DFT results

initially bare W(110), after adsorbing 7.1 N per nm², removal of one surface atom as W(g), 0.85 nm² cell / r2SCAN+rVV10 (remark: not checked against measurements; an upper bound) / E$_{rem}$, lowest value among the sites found, any ligands sourced from the surface: 8.32 eV
initially bare hexagonal La2O3(0001), after adsorbing 5.8 HCl per nm², removal of one surface atom as H2O(g), 1.20 nm² cell / r2SCAN+rVV10 (remark: not checked against measurements; a rebuilt layer, which a real surface needn't reach; an upper bound) / E$_{rem}$, lowest value among the sites found, any ligands sourced from the surface: 1.53 eV
Ge(111), with one H on each top Ge atom, after adsorbing 21.7 O per nm², removal of one surface atom as GeO(g), 1.25 nm² cell / rev-vdW-DF2//r2SCAN+rVV10 (remark: not checked against measurements; a rebuilt layer, which a real surface needn't reach; an upper bound) / E$_{rem}$, lowest value among the sites found, any ligands sourced from the surface: 3.33 eV
Au(111) + 13.7 F/nm² (adsorbed on the bare surface), removal of one surface atom as AuF3(g), 0.87 nm² cell / rev-vdW-DF2//r2SCAN+rVV10 (remark: not checked against measurements; a rebuilt layer, which a real surface needn't reach; an upper bound) / E$_{rem}$, lowest value among the sites found, any ligands sourced from the surface: 2.58 eV